Simulation summary

Compound	Symmetry	Functional	Calculated E_g (direct) [eV]
Na2Te	P63/mmc	GW (G₀W₀@PBE)	2.009